{"formula": "hydroxylated α-cristobalite SiO2(101) (4.9 OH/nm², single silanols)", "case": "etch step (*O)3Si(NH2) + HF(g) + H2O(g) → (*O)2SiF(NH2) + *OH + H2O(g) (HF breaking the Si-O back bond, with H2O as the proton's relay), in-plane cell area of 1.63 nm²", "xc": "HSE06-D3(BJ)//r2SCAN+rVV10 with a ωB97M-V cluster correction", "remark": "r2SCAN+rVV10 missed its lab check on barriers; a better way to the gas may need less; a proton is already shared or passed in the adsorbed state; other bonds change too", "overall energy barrier (largest increase from any state to a subsequent one, including desorption) [eV]": 1.77}